NbFePb2O6 (P4/mmm, No. 123), -2.4% biaxial strain parallel to (001); PBE (remark: not the ground state); density of states within about 0.2 eV of the Fermi energy 0.251 states/eV per atom; spin polarization P close to the Fermi level -55.61 %; max. atomic spin moment ms 3.225 μ_B; average in-plane normal stress (+ tensile, − compressive) -6.622 GPa [experiment: unstrained PbFe0.5Nb0.5O3 (alloy, rhombohedral perovskite, R3): ordered moment 2.55 μB (polycrystal, for Fe, 4.2 K, neutron diffraction)]
VWS2Se2 (P3m1, No. 156); LDA; density of states within about 0.2 eV of the Fermi energy 0.553 states/eV per atom; max. atomic spin moment ms 0.000 μ_B; spin polarization P close to the Fermi level -31.74 %
Mo3TiN2 (Imm2, No. 44), -1% biaxial strain parallel to (001); LDA; density of states within about 0.2 eV of the Fermi energy 0.357 states/eV per atom; energy difference ΔE with respect to the unstrained lattice 4.925 meV/atom; average in-plane normal stress (+ tensile, − compressive) -6.941 GPa
FeAs (F-43m, No. 216); PBE; density of states within about 0.2 eV of the Fermi energy 0.901 states/eV per atom; Fermi-surface average of vF 3.164 10⁵ m/s
β-SrSi2 (I41/amd), -1.2% uniaxial strain along [001]; PBE; density of states within about 0.2 eV of the Fermi energy 0.308 states/eV per atom; energy difference ΔE with respect to the unstrained lattice 1.397 meV/atom; uniaxial stress (tension positive) -1.630 GPa
AlCo2Ce2As (P4mm, No. 99); r2SCAN; density of states within about 0.2 eV of the Fermi energy 1.222 states/eV per atom; spin polarization P close to the Fermi level 59.47 %; max. atomic spin moment ms 1.097 μ_B
SiGe2C (P3m1); r²SCAN+rVV10; density of states within about 0.2 eV of the Fermi energy 0.345 states/eV per atom; Fermi-surface average of vF 7.367 10⁵ m/s
Mo3Hf2N5 (I4/mmm, No. 139); SCAN; density of states within about 0.2 eV of the Fermi energy 0.454 states/eV per atom
NiCu4Al2 (R3m), +0.75% biaxial strain in the (0001) plane; PBE; density of states within about 0.2 eV of the Fermi energy 0.391 states/eV per atom; energy difference ΔE with respect to the unstrained lattice 0.919 meV/atom; average in-plane normal stress (+ tensile, − compressive) 1.646 GPa
In3Ni (P6_3/mmc, No. 194); r2SCAN (remark: doubtful); density of states within about 0.2 eV of the Fermi energy 0.417 states/eV per atom
Mg2Li (P6_3/mmc, No. 194), under uniaxial strain of +1% in the [0001] direction; PBEsol (remark: doubtful); density of states within about 0.2 eV of the Fermi energy 0.386 states/eV per atom
GaAu (Pnma, No. 62); LDA; density of states within about 0.2 eV of the Fermi energy 0.239 states/eV per atom
CaF2-type In2Au; WC; density of states within about 0.2 eV of the Fermi energy 0.350 states/eV per atom; Fermi-surface average of vF 11.60 10⁵ m/s
Co2Ni2Cu (R3m), +1.5% biaxial strain in the (0001) plane, other dimensions held; PBE; density of states within about 0.2 eV of the Fermi energy 1.064 states/eV per atom; spin polarization P close to the Fermi level -68.87 %; max. atomic spin moment ms 1.671 μ_B
W2CoNiSi2 (R-3m); WC; density of states within about 0.2 eV of the Fermi energy 0.504 states/eV per atom; spin polarization P close to the Fermi level 14.71 %; max. atomic spin moment ms 0.875 μ_B
SnIn2AgAu4 (Pmm2, No. 25), under uniaxial strain of -2.25% in the [100] direction; rSCAN; density of states within about 0.2 eV of the Fermi energy 0.315 states/eV per atom